1. Y₃O (R3̄c, No. 167): DFT (r2SCAN) net magnetic moment μ 0.0 Bohr magnetons per atom